With SOGGA11, we obtain for Ga substituting for Sb (4-fold site) in Sr2Ir4InSb3 (C222) (1 in 9) (remark: doubtful: it includes the strain energy of another functional's geometry) an energy of substitution of 0.44 eV.
Calculations on Sb substituting for P in In4NPAs2 (Pm) (1 in 4) with MS0 (remark: doubtful: it includes the strain energy of another functional's geometry) yield an energy of substitution of 0.83 eV.
With DFT-LDA, we obtain for P_{S} (3-fold site) in MgTi4S8 (R-3m) (site fraction 1/32) (remark: doubtful: it includes the strain energy of another functional's geometry) an energy of substitution of 2.08 eV.
With DFT (PBEsol), we obtain for B substituting for Ge in Ag2GeS3 (Cmc21) (1 in 6) an energy of substitution of 0.42 eV.